Simulation summary

Q: What does r²SCAN give for GaO4ScZn (001) in P2/m?
A: The surface energy is 0.38 J m⁻².

Q: What does r²SCAN give for La3LiO12Sb2SrZn (001) in Pc (remark: may be polar)?
A: The surface energy is 1.39 J m⁻².

Task: estimate the r²SCAN result for B3HfTa (111) in Cmcm.
Answer: surface energy 3.18 J m⁻²

Task: estimate the r²SCAN result for CClTa2 (0001) in R-3m.
Answer: surface energy 0.04 J m⁻²

Task: estimate the r²SCAN result for HfSe (10-12) in P-6m2.
Answer: surface energy 1.42 J m⁻²

Q: What does r²SCAN+rVV10 give for the (102) face of TaS3 (tantalum trisulfide) in P2_1/m?
A: The surface energy is 0.34 J m⁻².

Q: What does r²SCAN give for Pt4Re3 (11-20) in P6_3/m?
A: The surface energy is 2.37 J m⁻².

Q: What does r²SCAN+rVV10 give for AcO4V (210) in Pnma?
A: The surface energy is 0.74 J m⁻².